the Ge-Ge bond oxidation of GeH(GeH<sub>3</sub>)(OH)-GeH<sub>3</sub> (germanium cluster model) by H<sub>2</sub>O<sub>2</sub> with HCl in aqueous solution (3 further explicit waters, etchant at 1 mol/L, its parts already together, multistep oxidation) was studied in LC-ωPBE-D3(BJ)/SMD//B3LYP-D4 (remark: this method missed its lab check; ωB97M-V's barriers for Ge and SiGe are far above those from measured etch rates), where its Gibbs energy barrier at 25 °C (largest rise from the reactants or any minimum reached first) equals 142.7 kJ/mol and its log10 of the Eyring rate per bond in s⁻¹ (25 °C, 1 mol/L of preassociated etchant) equals -12.2.

Within ωB97M-V/SMD//B3LYP-D4, Ge–Si bond oxidation in GeH(SiH<sub>3</sub>)(OH)-SiH<sub>3</sub> (SiGe cluster model) by aqueous H<sub>2</sub>SO<sub>5</sub> (3 further explicit waters, etchant at 1 mol/L, its parts already together, an alternative to the lowest path found, multistep oxidation) (remark: this method missed its lab check; ωB97M-V's barriers for Ge and SiGe are far above those from measured etch rates) is found to have a Gibbs energy barrier at 25 °C (largest rise from the reactants or any minimum reached first) of 83.2 kJ/mol.

Within DLPNO-CCSD(T)/CBS//B3LYP-D4 plus ωB97M-V/SMD solvation, the aqueous cleavage of the Si-Si bond of Si(SiH3)(OH)2-SiH3 (a cluster model of silicon) by F⁻ (no further explicit waters, etchant at 1 mol/L, associative path) (remark: this method missed its lab check; with so few waters the barrier may be far off) is found to have a Gibbs energy barrier at 25 °C (largest rise from the reactants or any minimum reached first) of 19.5 kJ/mol and a log10 of the Eyring rate per bond in s⁻¹ (25 °C, 1 mol/L of etchant) of 9.4.

Si-O scission by HF with HCl (aqueous, SiO<sub>2</sub> modeled as the cluster Si(OSiH<sub>3</sub>)(OH)<sub>2</sub>-OH) (3 further explicit waters, etchant at 1 mol/L, its parts already together, a second alternative to the lowest path found, associative path) was studied in PBE0-D3(BJ)/SMD//B3LYP-D4 (remark: this method missed its lab check), where its Gibbs energy barrier at 25 °C (largest rise from the reactants or any minimum reached first) equals 61.5 kJ/mol.

Si-H bond oxidation by H<sub>2</sub>O<sub>2</sub> in water (SiGeSn cluster model Si(SiH<sub>3</sub>)(SnH<sub>3</sub>)(OH)-H) (3 further explicit waters, etchant at 1 mol/L, one-step oxidation) was studied in PBE0-D3(BJ)/SMD//B3LYP-D4 (remark: this method missed its lab check; a lower path may exist), where its Gibbs energy barrier at 25 °C (largest rise from the reactants or any minimum reached first) equals 124.9 kJ/mol and its log10 of the Eyring rate per bond in s⁻¹ (25 °C, 1 mol/L of etchant) equals -9.1.

Sn-O bond breaking by HF(aq) in SnO<sub>2</sub> modeled as a Sn(OH)<sub>2</sub>F-OSn(OH)<sub>3</sub> cluster (3 further explicit waters, etchant at 1 mol/L, an alternative to the lowest path found, a path on which the metal first binds the new group) was studied in PBE0-D3(BJ)/SMD//B3LYP-D4 (remark: this method missed its lab check; the metal has fewer neighbors than in many solids, so may react far more easily than its film; the metal may hold too few waters; ωB97M-V's barriers on metals are below measured ones; forms with a further bridge, which can be much lower, were left out), where its Gibbs energy barrier at 25 °C (largest rise from the reactants or any minimum reached first) equals 56.6 kJ/mol.

Within r2SCAN-D4/SMD//B3LYP-D4, the aqueous GeF<sub>3</sub>-OGe(OH)<sub>3</sub> + HF<sub>2</sub>⁻ reaction (Ge–O cleavage, GeO<sub>2</sub> cluster model) (3 further explicit waters, etchant at 1 mol/L, an alternative to the lowest path found, associative path) (remark: this method missed its lab check; rough, as a constrained structure stands in for a saddle) is found to have a Gibbs energy barrier at 25 °C (largest rise from the reactants or any minimum reached first) of 56.3 kJ/mol.

Within r2SCAN-D4/SMD//B3LYP-D4, Si-N bond breaking by 2 HF (aqueous, Si3N4 cluster model Si(NHSiH<sub>3</sub>)<sub>2</sub>F-NHSiH<sub>3</sub>) (3 further explicit waters, etchant at 1 mol/L, its parts already together, an alternative to the lowest path found, associative path) (remark: this method missed its lab check; ωB97M-V's Si-N barriers are far below those from measured etch rates) is found to have a Gibbs energy barrier at 25 °C (largest rise from the reactants or any minimum reached first) of 67.4 kJ/mol.